rock-salt YSe [Fm-3m, #225], after r2SCAN structural relaxation by HSE06 (remark: the lattice has imaginary phonons at 295 K in one or more functionals) => mean Fermi velocity 10.1 ×10⁵ m/s
PdBe5 [F-43m, #216], after r2SCAN structural relaxation by HSE06 => mean Fermi velocity 5.76 ×10⁵ m/s
LaAg2 [Imma, #74], crystal structure from r²SCAN, cell edges a, b, c in order of increasing length by HSE06 => mean Fermi velocity 5.29 ×10⁵ m/s
CaZnSn [P63/mmc, #194], after r2SCAN structural relaxation by r²SCAN with spin–orbit coupling => mean Fermi velocity 5.49 ×10⁵ m/s
ε-CoSi, after r2SCAN structural relaxation by r2SCAN => mean Fermi velocity 1.78 ×10⁵ m/s
La2BiO2 [I4/mmm, #139], after r2SCAN structural relaxation by r2SCAN => mean Fermi velocity 10.1 ×10⁵ m/s
Rh2Ga9 [P21/c, #14], DFT-r2SCAN optimised structure, b_0 < a_0 < c_0 by r²SCAN with spin–orbit coupling => mean Fermi velocity 5.91 ×10⁵ m/s
Ba [Cmcm], r2SCAN structure, axes a < c < b by r²SCAN with spin–orbit coupling (remark: the structure isn't fully relaxed; the lattice has imaginary phonons at 295 K in one or more functionals) => mean Fermi velocity 2.91 ×10⁵ m/s
Y3PbC [Pm-3m, #221], after r2SCAN structural relaxation by HSE06 => mean Fermi velocity 5.15 ×10⁵ m/s
K2SnBi [Pbcm, #57], r2SCAN-relaxed structure, c < a < b by HSE06 (remark: without dispersion, so weakly bound layers or chains may lie too far apart; this method found a gap on its coarse mesh, which may be false) => mean Fermi velocity 8.94 ×10⁵ m/s
ScNiGa2 [Cmcm, #63], after r2SCAN structural relaxation, unit cell with a < c < b by PBEsol => mean Fermi velocity 5.09 ×10⁵ m/s
YIrSi [Pnma, #62], DFT-r2SCAN optimised structure, b_0 < a_0 < c_0 by HSE06 => mean Fermi velocity 3.85 ×10⁵ m/s
BaZnPb [P63/mmc, #194], after r2SCAN structural relaxation by LAK => mean Fermi velocity 4.28 ×10⁵ m/s
fluorite-type NiSi2, after r2SCAN structural relaxation by HSE06 => mean Fermi velocity 9.28 ×10⁵ m/s
NaCu4Sb2 [R-3m, #166], after r2SCAN structural relaxation by LAK => mean Fermi velocity 8.46 ×10⁵ m/s
La2Ni2In [Pbam], r2SCAN structure, axes c < a < b by HSE06 => mean Fermi velocity 4.35 ×10⁵ m/s
Mg4Rh7As6 [Im-3m], r2SCAN structure by HSE06 => mean Fermi velocity 3.98 ×10⁵ m/s
LaPt [Cmcm, #63], after r2SCAN structural relaxation, unit cell with a < c < b by PBEsol => mean Fermi velocity 6.23 ×10⁵ m/s
La4Al5Br2 [Cmmm, #65], r2SCAN-relaxed structure, c < a < b by PBEsol => mean Fermi velocity 3.00 ×10⁵ m/s
Re3As7 [Im-3m], r2SCAN structure by HSE06 => mean Fermi velocity 2.55 ×10⁵ m/s
Nb5Sb4 [I4/m, #87], after r2SCAN structural relaxation by r²SCAN with spin–orbit coupling => mean Fermi velocity 3.58 ×10⁵ m/s
La3Ni4Si4 [Immm, #71], crystal structure from r²SCAN, cell edges a, b, c in order of increasing length by PBEsol => mean Fermi velocity 3.13 ×10⁵ m/s
SrPb3 [Pm-3m, #221], after r2SCAN structural relaxation by r²SCAN with spin–orbit coupling (remark: the lattice has imaginary phonons at 295 K in one or more functionals) => mean Fermi velocity 7.07 ×10⁵ m/s
La5Ni2Al3 [Cmcm], r2SCAN structure, axes b < c < a by r²SCAN with spin–orbit coupling => mean Fermi velocity 2.13 ×10⁵ m/s